r2SCAN meta-GGA predicts that monoclinic Ti2RhGe2 (C2/m, no. 12) has a small-sphere absorption in water over the 400–700 nm range of 15 μm²/μm³ and a small-sphere absorption in water over the 700–1350 nm range of 4.7 μm²/μm³. r2SCAN meta-GGA predicts that tetragonal MgCuAu2 (P4/mmm, no. 123) has a small-sphere absorption in water over the 400–700 nm range of 21 μm²/μm³ and a small-sphere absorption in water over the 700–1350 nm range of 2.0 μm²/μm³.